Simulation summary

* an intermediate of the gas-phase ligand exchange MoO2Br2 + Al(CH3)2Cl → MoO2BrCl + Al(CH3)2Br, singlet, with both the old and the new bonds: ωB97X-D3(BJ) aluminum–bromine distance for the bond that the reaction forms 2.46 angstrom, Mayer bond index of the Al-Br bond that the reaction creates 0.53
* a-InGaZnO4 surface, OH coverage 6.9 nm⁻², reaction O-Ti(OiPr)3* + H2O → O-Ti(OH)(OiPr)2* + iPrOH (co-reactant's ligand exchange; following O-H* + Ti(OiPr)4 → O-Ti(OiPr)3* + iPrOH; the grafted Ti is bonded to one O and one OH of the surface), 1.16 nm² surface cell: transition-state theory on rev-vdW-DF2//r2SCAN+rVV10 (remark: r2SCAN+rVV10 missed its lab check on barriers; one patch of a glass that a learned potential made; the products lie above the transition state) log10 of the reaction rate per free site in s⁻¹ from the gas at 1 Torr and 200 °C 2.8, log10 of the reaction rate per free site in s⁻¹ from the gas at 1 Torr and 300 °C 2.6, log10 of the reaction rate per free site in s⁻¹ from the gas at 1 Torr and 400 °C 2.6, log10 k_ads→TS (k in s⁻¹) at 100 °C 1.6, log10 k_ads→TS (k in s⁻¹) at 200 °C 3.9, log10 k_ads→TS (k in s⁻¹) at 300 °C 5.4
* clean NiAl(110) surface, C atom (bonded to 3 H and C; 4.0 Å above the adsorbate-free surface's top heavy atom) of intact adsorbed iPrOH, θ = 1.08 nm⁻²: r2SCAN on r2SCAN+rVV10 geometries Bader effective charge of carbon in the ground state -0.01 e
* bare tungsten(110), MoOCl4 adsorbed on a full inhibitor layer of pyridine (bound by pyridine → C5H4N* + ½ H2; 4.7 per nm²), less one molecule per cell,, 1.48 nm² supercell: r2SCAN+rVV10 (remark: not checked against measurements; the inhibitors move aside, over an unknown barrier) adsorption energy for molecular (undissociated) adsorption, negative if favourable -3.50 eV
* Al3 Zr4 (space group P6/mmm), stoichiometric compound: RPBE + transition-state theory with r2SCAN vibrations (remark: the same calculation in r2SCAN missed its lab check on diffusion in compounds; leaves out a mechanism that could be faster; a lower path may exist) activation energy for net-transport (non-tracer) diffusion of Al along the c axis at 300 °C 4.97 eV, log₁₀(Dc / cm² s⁻¹) for net Al transport at 100 °C (non-tracer) -65.2, log₁₀(Dc / cm² s⁻¹) for net Al transport at 300 °C (non-tracer) -41.8, log₁₀(Dc / cm² s⁻¹) for net Al transport at 400 °C (non-tracer) -35.3
* amorphous In-Ga-Zn oxide (In:Ga:Zn = 3:1:2), O atom (bonded to 1 In, 1 Ga and 2 Zn; 3.58 Å from the defect) at interstitial H (charge -1; as H on metal; nearest metals In at 1.7 Å, Ga at 1.9 Å, Zn at 2.9 Å, Ga at 3.0 Å and Ga at 3.2 Å): r²SCAN (remark: not checked against measurements; a learned potential made the glass; usually not the lowest form at this charge; without the cell's charged background, about 0.2 eV higher per unit of positive charge; with the core hole its sign may differ) initial-state O 1s core-level binding energy shift relative to the O average in the defect-free film 0.24 eV, defect-induced initial-state shift in the O 1s binding energy of the same atom -0.23 eV
* a regular Ge-Ge bond near the interface of GeO2 on Ge(001), 1.1 Å into the Ge from interface 1, total charge 0, reaction: Ge-Ge + H2O → Ge-OH + H-Ge: HSE (remark: one path at one site in one model; not checked against measurements) initial-state energy relative to the isolated neutral site and gas-phase H2O 0.07 eV, ΔETS vs. neutral site + H2O(g) 2.81 eV, FS energy referenced to the separated reactants, neutral site and gas-phase H2O 1.68 eV
* In-Ga-Zn oxide (amorphous, 10:1:1 metal atomic ratio), O atom (bonded to 2 In and 1 Ga; 3.94 Å from the defect) at an O vacancy (charge 0; the missing O was bonded to 3 In; nearest metals In at 1.7 Å, In at 2.1 Å, In at 2.1 Å, In at 3.1 Å and In at 3.6 Å): r²SCAN (remark: such values missed their lab check; a learned potential made the glass) nuclear quadrupole coupling constant C_Q of ¹⁷O 4.56 MHz, EFG asymmetry parameter η 0.54
* wurtzite-type GaN with zinc substituted on 8.33% and silicon on 8.33% of the cation sites, (0001) film, -2% biaxial strain, one Ga40Zn4Si4N48 SQS, single-domain: r²SCAN (remark: the same calculation in r2SCAN+rVV10 missed its lab check) d33,f along the film normal 1.04 pm/V
* rutile TiO2 codoped with 1 Y_Ti and 1 Ta_Ti per 8 f.u., lowest-energy arrangement identified, zero stress, space group Cm (No. 8), axes of the ideal rutile cell with a ≤ b: r2SCAN+rVV10 (remark: this method missed its lab check; the cell is polar, so this may be a frozen ferroelectric's response; undoped rutile TiO2 comes out much too soft) frequency of the a-polarised soft phonon 26 cm-1, frequency of the b-polarised soft phonon 26 cm-1, soft-mode frequency along the c axis 91 cm-1, relative weight of the soft mode in the phonon part of the permittivity (E ∥ a) 0.37, soft-mode share of the b-axis lattice permittivity 0.37, relative weight of the soft mode in the phonon part of the permittivity (E ∥ c) 0.48
* MgZn2-type YRe2, r2SCAN-relaxed structure: LAK + Boltzmann transport with a constant mean free path (remark: the same calculation in r2SCAN missed its lab check; the mean Hall coefficient's sign depends on the scattering that is assumed) ordinary RH at 295 K (H ∥ a, low-field limit, negative if electron-like) -2.47 ×10⁻¹⁰ m³/C, ordinary Hall coefficient R0 in the low-field limit (T = 295 K, H ∥ c, negative for electrons) 1.09 ×10⁻¹⁰ m³/C, ordinary RH at 295 K (low-field limit, directional average, negative if electron-like) -1.28 ×10⁻¹⁰ m³/C
* Si(100) (2×1) reconstructed surface with every dimer atom capped by one H, reaction Mo(CO)6 → Mo(CO)5* + CO, 1.18 nm² slab cell, gas phase at 10 Pa: transition-state theory on HSE06-D3(BJ)//r2SCAN+rVV10 (remark: r2SCAN+rVV10 missed its lab check on sticking probabilities) Arrhenius activation energy of the surface reaction starting from the adsorbed state at 250 °C 1.37 eV, log10 of the rate constant from the adsorbed state in s⁻¹ at 250 °C 0.4, log10 of the rate constant of the reverse reaction in s⁻¹ at 250 °C 4.4, log10 of the reaction probability at 250 °C -12.1